DFT results

When a Mn-on-Cr substitution (Mn_{Cr}) in Ti₂Cr₂AlC₃ MAX phase (25% Mn doping) is calculated with r2SCAN, the average DOS within approximately ±0.4 eV of the Fermi level is 0.341 states/eV per atom, the spin polarization ratio near the Fermi energy is 19.12 %, the M_tot per cell is 7.698 Bohr magnetons and the max. atomic spin moment m_s is 2.150 Bohr magnetons.
We ran PBEsol on As substituting for Se in PdSe [P42/mmc] (2.78% As) and found that its average DOS within approximately ±0.4 eV of the Fermi level is 0.448 states/eV per atom.
When an Al-on-Pb substitution (Al_{Pb}) in tetragonal La₂Pd₂Pb [P4/mbm, tetragonal] (substituted fraction x = 1/6) is calculated with PBEsol, the average DOS within approximately ±0.4 eV of the Fermi level is 0.615 states/eV per atom.
We ran PBEsol on a Pd-on-Rh substitution (Pd_{Rh}) (5-fold site) in orthorhombic La₂MnRh₃Sb₄ [C222, orthorhombic] (substituted fraction x = 1/9) and found that its average DOS within approximately ±0.4 eV of the Fermi level is 0.572 states/eV per atom, its spin polarization ratio near the Fermi energy is -5.07 %, its M_tot per cell is 10.45 Bohr magnetons and its max. atomic spin moment m_s is 3.422 Bohr magnetons.